Calculated properties

Formula  Space group  System  Functional  Remark  Result  expt.
FeAlCrO₄  No. 74  -  r2SCAN  -  largest local moment 3.22 μ_B; saturation magnetic polarisation Js 0.17 T; energy by which FM order is favored over the best competing order -52 meV per magnetic atom  -
BiCu₆O₈  No. 148  -  r2SCAN  -  net magnetic moment μ 0.0 μB per atom  -
LiY₇Ni₇SiF₄₀  No. 1  -  r2SCAN+U  the magnetic order is undecided  net magnetic moment μ 0.0 μB per atom  -
BiMgSbO₆  No. 102  -  r2SCAN  -  bulk modulus B0 162 GPa  -
ZrTa2Ga2C2  P63/mmc  -  r2SCAN  -  bulk modulus B0 173 GPa  -
Sc6Ta3C6S2Cl  P-3m1  -  r2SCAN  -  bulk modulus B0 168 GPa  -
Li₂HfN₂  No. 164  -  r2SCAN  -  ΔEf -1.4 eV/atom  -
FeNi₈Ga₃  No. 123  -  r2SCAN  -  volume per atom 11 Å³ per atom  -
wurtzite-stannite Cu₂CdGeS₄  No. 31  -  r2SCAN  -  crystallographic density Dx 4.62 g/cm^3; decomposition energy (negative if stable) -3 meV/atom; atomisation energy per atom 3.58 eV/atom  density 4.6 g/cm³ (orthorhombic, from X-ray cell)
La4Bi2O9  P1  -  r2SCAN  -  bulk modulus B0 57 GPa  -
SnWO₄  No. 198  -  HSE06  -  ΔEf -1.8 eV/atom  SnWO4 (phase not stated): formation enthalpy -1163 kJ/mol (298 K)
AlAsO₄  No. 109  -  r2SCAN+rVV10  -  calculated minimum direct energy gap 1.70 eV  -
MgIr2Be2  P4/mbm  -  r2SCAN  -  shear elastic modulus 108 GPa; elastic modulus (E) 274 GPa  -
AgCuInGaS₄(1 1 0) slab  No. 82  -  r2SCAN+rVV10  perhaps lowered by a distortion  E_surf 0.9 J/m2  -
MgTi₂O₃  No. 166  -  HSE06  -  calculated band gap Eg 1.2 eV  -
NaMg₂Mo₂O₈(OH)·H₂O  No. 8  -  HSE06  -  ΔEf -2.0 eV/atom  -
BaIrIn₄  No. 51  -  r2SCAN  -  shear elastic modulus 32 GPa; elastic modulus (E) 81 GPa  -
Li₂Ir  No. 194  -  r2SCAN  -  net magnetic moment μ 0.0 μB per atom  -
ordered Hf₀.₅Zr₀.₅O₂  No. 4  -  r2SCAN  -  ΔEf -3.8 eV/atom  -
LaReO₄(CO₃)  No. 14  -  HSE06  -  calculated minimum direct energy gap 5.31 eV  -
RbCrO₂(0001) slab  No. 166  -  r2SCAN  -  r2SCAN E_ads(H₂, molecular) -0.16 eV  -
CuReO4  I-4  -  r2SCAN  -  ΔEf -1.4 eV/atom  -
NaSr₃Mn₄O₁₂(20-21) slab  No. 164  -  r2SCAN  -  E_surf 1.0 J/m2  -
YAlTe  P-3m1  -  r2SCAN  -  volume per atom 30 Å³ per atom  -
MnRhB₂  No. 38  -  r2SCAN  -  largest local moment 2.98 μ_B; saturation magnetic polarisation Js 0.95 T; unsigned degree of spin polarisation at EF 7 %; energy by which FM order is favored over the best competing order 91 meV per magnetic atom  -
La₄Y₂O₉  No. 12  -  r2SCAN  -  volume per atom 15 Å³ per atom  -
GeWO₅  No. 85  -  r2SCAN  -  crystallographic density Dx 6.53 g/cm^3; decomposition energy (negative if stable) 47 meV/atom; atomisation energy per atom 5.78 eV/atom  -
NaNbO₂  No. 194  -  HSE06  -  calculated minimum direct energy gap 2.41 eV; calculated fundamental gap including spin–orbit effects 2.26 eV  -
BeWO₄  No. 223  -  HSE06  -  ΔEf -2.4 eV/atom  -
L12 LaPb3  Pm-3m  (100) surface  r2SCAN  -  E_surf 0.6 J/m2  -
NaTaN₂(10-17) slab  No. 166  -  r2SCAN+rVV10  -  E_surf 1.3 J/m2  -
CuV2O6  Pbcn  -  r2SCAN+U+rVV10  the magnetic order is undecided  net magnetic moment μ 0.0 μB per atom  -